{"compound": "interstitial H near the interface of Si3N4 on Si(111)", "system": "2.4 Å into the Si from interface 2, bonded to 1 Si at charge +1, bonded to 1 Si at charge -1", "method": "HSE", "remark": "one site in one model; one charge is only metastable; this method missed its lab check", "transition level above valence band of Si (+1/0) [eV]": 1.74, "transition level below conduction band of Si (+1/0) [eV]": -0.62, "transition level above valence band of amorphous Si3N4 (+1/0) [eV]": 3.07, "transition level below conduction band of amorphous Si3N4 (+1/0) [eV]": 1.37, "transition level above valence band of Si (+1/-1) [eV]": 1.38, "transition level below conduction band of Si (+1/-1) [eV]": -0.25}
{"compound": "O dangling bond (backed by one Si) with added F near the interface of SiO2 on Si(001) (model 3)", "system": "z = 5.4 Å into amorphous SiO₂, with z = 0 at interface 1", "method": "HISS", "remark": "one site in one model; one charge is only metastable; a lower structure may be missing; the passivant doesn't stay bonded at the defect; the defect moves or rebonds away from this site; the same calculation in HSE06 missed its lab check", "transition level above valence band of Si (0/-1) [eV]": -0.41, "transition level above valence band of Si (-1/-2) [eV]": 1.80}
{"compound": "an O vacancy with added 2 H near the interface of Si4O5N2 on Si(001)", "system": "4.7 Å into the amorphous Si4O5N2 from interface 1", "method": "r²SCAN", "remark": "one site in one model; one charge is only metastable; the passivant doesn't stay bonded at the defect; its depth differs with its charge; the same calculation in HSE06 missed its lab check", "transition level above valence band of Si (+1/0) [eV]": -4.08}
{"compound": "vacant Si site near the boundary between Al₂O₃ and a Si(001) substrate", "system": "3.0 Å into the Si from interface 2, the lower (001) face of Si against Al2O3, at a site bonded to 4 Si", "method": "TASK", "remark": "one site in one model; includes a wider rearrangement of the stack; the same calculation in HSE06 missed its lab check", "transition level above valence band of Si (-1/-2) [eV]": 0.72}